r2SCAN run on BaBePH (P3m1), (11-20) surface, 6.0 Å film finished: surface energy γ = 0.61 J m⁻²
r2SCAN run on Hg₂Zn₃S₂Te₃(010) surface (Imm2), t_film = 6.4 Å finished: surface energy γ = 0.28 J m⁻²
r2SCAN run on Ti₂Nb₂In(010) surface (C2/m), t_film = 11.1 Å finished: surface energy γ = 1.98 J m⁻²
LDA run on Zr₂C (dizirconium carbide) (R-3m), (11-20)-oriented surface, t_film = 5.0 Å (remark: doubtful: it includes the strain energy of another functional's geometry) finished: surface energy γ = 2.67 J m⁻²
HSE06 run on PtGeSb(010) surface (P2₁/c), t_film = 12.9 Å (remark: doubtful: it includes the strain energy of another functional's geometry) finished: surface energy γ = 1.19 J m⁻²
PET-OMat-S (machine-learned potential) run on CoNiSi2 (P21), (100) surface, 13.2 Å film finished: surface energy γ = 1.66 J m⁻²
optB88-vdW run on AuGaS₂(11-20) surface (R-3m), t_film = 3.6 Å (remark: doubtful: it includes the strain energy of another functional's geometry) finished: surface energy γ = 0.24 J m⁻²
HSE06 run on Sr₈Ca(101) surface (I4/mmm), t_film = 10.6 Å (remark: doubtful: it includes the strain energy of another functional's geometry) finished: surface energy γ = 0.40 J m⁻²
EAM (force field) run on Al (aluminum) (I4/mmm), (110)-oriented surface, t_film = 4.0 Å (remark: doubtful) finished: surface energy γ = 1.01 J m⁻² [expt.: Al (Fm-3m): mean surface energy = 0.98 J/m²]
vdW-DF-cx run on Pd₂AuSn₄(10-11) surface (R-3m), t_film = 3.7 Å (remark: doubtful: it includes the strain energy of another functional's geometry) finished: surface energy γ = 0.89 J m⁻²
PBEsol run on W6Ag (C2/m), (100) surface, 9.4 Å film finished: surface energy γ = 3.46 J m⁻²
PBEsol run on Al₂CS(110) surface (I-42d), t_film = 5.3 Å finished: surface energy γ = 1.63 J m⁻²
HSE06 run on Ag₃InSn₂(010) surface (Cmcm), t_film = 4.3 Å (remark: doubtful: it includes the strain energy of another functional's geometry) finished: surface energy γ = 0.64 J m⁻²
PET-MAD-S 1.6 (machine-learned potential) run on ThPt2B2C (I4/mmm), (100) surface, 7.6 Å film finished: surface energy γ = 2.05 J m⁻²
MS-PBEl run on Ag₂Al(100) surface (P4/nmm), t_film = 7.1 Å (remark: doubtful: it includes the strain energy of another functional's geometry) finished: surface energy γ = 1.00 J m⁻²
MACE-MPA-0 (machine-learned potential) run on BaPt₂In(10-10) surface (P6₃/mmc), t_film = 4.0 Å finished: surface energy γ = 0.82 J m⁻²
r2SCAN run on In₂AlP₃(110) surface (Cmc2₁), t_film = 8.0 Å finished: surface energy γ = 0.70 J m⁻²
PBEsol run on Hf₅MoFe₄(110) surface (P4/mmm), t_film = 4.4 Å finished: surface energy γ = 2.24 J m⁻²
r2SCAN run on Ba₄Mg₃Ag(110) surface (P4/mmm), t_film = 14.8 Å finished: surface energy γ = 0.44 J m⁻²
r²SCAN+D3(BJ)-ATM run on CaCuO₂(110) surface (Cmmm), t_film = 18.9 Å finished: surface energy γ = 1.51 J m⁻²
HSE06 run on LaIrGe (P63/mmc), (11-20) surface, 8.5 Å film (remark: doubtful: it includes the strain energy of another functional's geometry) finished: surface energy γ = 1.22 J m⁻²
r2SCAN run on Ti₂PdCu₂Zn₂(10-11) surface (R-3m), t_film = 10.8 Å (remark: doubtful) finished: surface energy γ = 2.14 J m⁻²
MACE-MPA-0 (machine-learned potential) run on Hf₃Mo₂Pd(010) surface (Cmmm), t_film = 13.7 Å finished: surface energy γ = 2.30 J m⁻²
r²SCAN+D3(BJ) run on Ti₆Bi₂P(10-10) surface (P-62m), t_film = 12.5 Å finished: surface energy γ = 1.54 J m⁻²